Calculated properties

[DFT (PBE)] WMoS4, nanosheet: average nearest-neighbor distance = 2.414 Å, separation of the outermost nuclei along the surface normal = 3.133 Å, cell length a = 3.186 Å, lattice parameter b = 5.519 Å, mean S-site bond distance (CN = 3) = 2.416 Å
[DFT (PBE)] B2AlSb3 (space group Imm2): calculated band gap = 0.2 eV
[TPSS] Co3NiSi8 (space group Pmmm), +4.5% uniaxial strain along [100]: DOS near E_F (about ±0.4 eV) = 0.282 states/eV per atom
[DFT (PBE)] HfSn2SiO8 (space group Pmmm), +2% biaxial strain parallel to (001), zero out-of-plane strain: effective mass of electrons = 0.25 m_e
[DFT (PBEsol)] LiVF3 (space group R-3): maximum spin magnetic moment on a single atom = 1.876 μB
[DFT (PBEsol)] Li2HfMoO6 (space group R3), biaxial ε_∥ = -0.8%, (0001) plane: lattice strain perpendicular to the (0001) planes = 0.209 %
[DFT (LDA)] AgSbO2 (space group P4mm): effective mass of electrons = 0.70 m_e
[hybrid DFT (HSE06)] In2GaAs3 (space group I-4m2), biaxial ε_∥ = -2.4%, (001) plane: calculated minimum direct band gap = 0.413 eV
[GW (G0W0 from PBE)] HCdOBr (space group P63mc), in the HCdOCl lattice: calculated band gap = 3.3 eV
[DFT (PBE)] Fe2Mo (space group P63/mmc), +1% uniaxial strain along [11-20] (remark: doubtful): mean atomic volume = 12 Å³/atom
[PET-OMAD-S+D3(BJ) (machine-learned potential)] K3SbS4 (space group R3c): formation energy from the elements = -1.0 eV atom⁻¹
[DFT (PBE)] SiO2 (space group C2/c), biaxial ε_∥ = -1.5%, (001) plane: elastic strain energy = 1.849 meV atom⁻¹, ⟨σ_∥⟩ (tension positive) = -1.078 GPa